Calculated properties

- TcIr (P-6m2), (10-11) surface: r2SCAN meta-GGA surface energy 3.2 J/m²